Compound  Symmetry  Case  Method  Remark  Substitution energy E_sub [eV]
tetragonal Cs2VCl4Br2  #139  point defect Rb_Cs, substituted fraction x = 1/8  r²SCAN+D3(BJ)  doubtful: the reference from which the result counts may be unsound  -0.37
orthorhombic Mg2Pd3Cu3  #47  point defect Ag_Cu (next to 4 Cu, 4 Mg and 4 Pd), substituted fraction x = 1/12  PBEsol  -  -0.12